First-principles data

Crystal	Symmetry	Case	Theory	Remark	Result
amorphous indium-gallium oxide (1:1 In:Ga)	-	Ga atom (bonded to 4 O; 3.94 Å from the defect) at an O vacancy (charge 0; the missing O was bonded to 2 In and 1 Ga; nearest metals In at 1.6 Å, In at 1.8 Å, Ga at 2.2 Å, Ga at 3.6 Å and Ga at 3.7 Å)	r2SCAN	not checked against measurements; a learned potential made the glass; with the core hole its sign may differ	Ga 1s binding energy shift in the initial-state approximation, relative to the Ga mean in the pristine film -0.09 eV; defect-induced initial-state shift in the Ga 1s binding energy of the same atom -0.07 eV
CNH* → NH* + C* on Ni/Si-terminated NiSi(111)	-	-	harmonic transition-state theory on r²SCAN+rVV10//rev-vdW-DF2	the same calculation in rev-vdW-DF2 missed its lab check on barriers; the surface itself rearranges	log10 of the reverse reaction rate per site in s⁻¹ at unit coverages and 300 °C -4.6
clean Rh(111)	-	C atom (bonded to 3 C and Ru; C-C 1.45 to 1.51 Å, C-Ru 2.29 Å) of intact adsorbed Ru(EtCp)2, at a coverage of 1.01/nm²	RPBE ΔSCF on r²SCAN+rVV10 geometries	its lab check passed, but had no case like this; partly dissociated, with a bond stretched by over 18%	C 1s core-level binding energy (CLBE, Fermi-level reference, aligned to one measured peak) 283.98 eV
wurtzite GaN	P6_3mc	Li substitutional on Ga, charge -1, spin 1/2, about C3v symmetry, nucleus: Ga with 4 N at 1.93 to 1.96 Å, 1.94 Å from the atom with the most spin, mean of 3 alike	HSE06	-	⁶⁹Ga quadrupole coupling constant 15.6 MHz; EFG asymmetry (Vxx − Vyy)/Vzz 0.32; spin density integrated over the atom's Voronoi cell -0.006 electrons; Ns↑ − Ns↓ in the atom's PAW sphere -0.005 electrons; site-projected net spin of p character (PAW sphere) -0.011 electrons; integrated d spin density inside the atomic PAW sphere 0.008 electrons